DFT results

Cu₅Ge (C2/m, monoclinic), (100) slab, 3.8 Å film by GGA-PBEsol -> surface energy σ 1.77 J/m^2
ordered Sn₀.₂₅Si₀.₂₅Ge₀.₅ (Pmc2₁, orthorhombic), (010) slab, 21.3 Å film, hydrogen-capped by optB86b-vdW -> ionization potential 4.23 eV
InGa₂AlO₆ (R3̄, rhombohedral), neutral vacant Al site, 40-atom cell, from the pure elements by GGA-PBEsol -> defect formation enthalpy ΔHf 12.48 eV
RhPt₄Cu₇ (P3̄m1, trigonal), Al substituting for Pt (site 2 of 2), 25% Al by AM05 -> D(E) averaged from about 0.4 eV below to about 0.4 eV above EF 0.575 states/eV per atom
CaAl₂O₄ (monocalcium aluminate) (P2₁/m, monoclinic), Hf substituting for Al (site 2 of 2), 1 in 8 by HSE06 hybrid DFT (remark: doubtful) -> substitutional energy 3.18 eV
HfZr₂Ag (P4/mmm, tetragonal) by HSE12s (remark: doubtful) -> average Fermi velocity 2.834 10⁵ m/s
GeAs₂Te₄ (R3̄m, rhombohedral), Sb substituting for As, 1 in 8 by rSCAN (remark: doubtful: it includes the strain energy of another functional's geometry) -> substitutional energy -0.28 eV
Fe₃Al₂Si (P6₃/mmc, hexagonal) by DFT-LDA -> total magnetic moment per atom 0.68 Bohr magnetons per atom
BaPbOsO₆ (P312, trigonal), neutral interstitial H atom, 27-atom cell by r2SCAN meta-GGA -> calculated largest gap near EF 0.723 eV, calculated energy gap between occupied and unoccupied states 0.000 eV
Pd2NiZn (P4/mmm) by HSE06 hybrid DFT -> D(E) averaged from about 0.4 eV below to about 0.4 eV above EF 0.475 states/eV per atom
ordered HgTe₀.₅S₀.₅ (P1, triclinic) by r2SCANh (remark: doubtful: it includes the strain energy of another functional's geometry) -> enthalpy of mixing ΔH_mix from the P3221 end members HgTe and HgS 33.40 meV/atom
HfTi₂O₆ (P1, triclinic), neutral interstitial Li atom, 36-atom cell, from the pure elements by DFT-LDA (remark: doubtful: it includes the strain energy of another functional's geometry) -> defect formation enthalpy ΔHf -2.21 eV
In2PAs (Pmc21), (010) surface, 21.9 Å film by optB86b-vdW -> electron affinity 4.60 eV
Ba₃SrBi₂S (Immm, orthorhombic) by AM05 -> highest phonon frequency at q = 0 for the cell used in the calculation 298.5 cm⁻¹
InAl₂P₃ (Cc, monoclinic) by TASK -> harmonic mean of the directional hole effective masses 0.355 m_0
Sc3CoGa3Sn2 (P-62m), (10-10) surface, 12.0 Å film by GGA-PBEsol -> surface energy σ 1.02 J/m^2
Mg₂GeO₄ (magnesium orthogermanate) (I4₁/amd, tetragonal), Ti substituting for Mg, 1 in 8 by HSE06 hybrid DFT (remark: doubtful: the moment doesn't fit the electron count, so bands are partly filled on this k-mesh) -> calculated largest gap near EF 3.938 eV, calculated energy gap between occupied and unoccupied states 0.000 eV, net magnetic moment of the simulation cell (spin only) 1.75 Bohr magnetons, maximum spin magnetic moment on a single atom 1.415 Bohr magnetons [observed: Mg2GeO4 (spinel, Fd-3m): optical gap = 5.1 eV (film, spectroscopic ellipsometry)]
Cs4TeHI (I4mm) by r2SCAN meta-GGA -> formation energy from the elements -1.15 eV per atom
Cu₄In₃AlO₈ (C2/m, monoclinic), neutral vacant In site (site 1 of 2), 32-atom cell, from the pure elements by r2SCAN meta-GGA -> defect formation enthalpy ΔHf 5.57 eV
MnBiS₂Br (C2/m, monoclinic), (100) slab, 12.5 Å film by GGA-PBEsol (remark: not the ground state) -> total magnetic moment per atom 0.99 Bohr magnetons per atom
Sc2Pd9Te (P4/mmm), Se substituting for Te, 1 in 4 by r2SCAN meta-GGA -> lattice parameter a 3.979 Å, unit-cell parameter c 12.17 Å, average bond length at the dopant site (12 nearest neighbors) 2.931 Å, relative change in volume per atom 0.322 %
CsCo₂S₂ (I4/mmm, tetragonal) by MVS -> total magnetic moment per atom 1.00 Bohr magnetons per atom
Sc2RhPd (P4/mmm), Li substituting for Pd, 1 in 8 by HSE06 hybrid DFT -> substitutional energy 1.89 eV
NbSn₃S₇Se (P3m1, trigonal), As substituting for Se, 1 in 4 by r2SCAN+D3(BJ) -> lattice parameter a 3.609 Å, unit-cell parameter c 23.98 Å, average bond length at the dopant site (3 nearest neighbors) 2.591 Å, relative change in volume per atom -0.065 %
CuAu-ordered CuInS2 (P-4m2), Ta substituting for In, 1 in 8 by r2SCAN+SOC -> substitutional energy 1.08 eV
RbTlI₂ (R3̄m, rhombohedral) by r2SCAN meta-GGA (remark: doubtful) -> harmonic mean of the directional hole effective masses 1.396 m_0
MoOCl₃ (molybdenum oxytrichloride) (C2, monoclinic), N substituting for O, 1 in 6 by HISS -> calculated energy gap between occupied and unoccupied states 2.276 eV, net magnetic moment of the simulation cell (spin only) 5 Bohr magnetons
RaPbTeO₆ (P312, trigonal), (112̄0) slab, 8.3 Å film by r2SCAN meta-GGA -> surface energy σ 0.95 J/m^2
stannite-type CZGSe by HISS (remark: doubtful) -> calculated largest gap near EF 1.237 eV [observed: Cu2ZnGeSe4 (tetragonal): band gap = 1.63 eV]
MoSi₂ (molybdenum disilicide), (101) thin film, about 12 Å thick, with Ge for the outermost Si by HSE06 hybrid DFT -> calculated electronic band gap 0.00 eV
Cs2K2CdAs2 (R-3m) by HSE06 hybrid DFT -> calculated electronic band gap 1.16 eV
Sc₂SbTe (R3̄m, rhombohedral), (112̄0) slab, 6.2 Å film by r2SCAN+SOC (remark: doubtful: it includes the strain energy of another functional's geometry) -> surface energy σ 0.95 J/m^2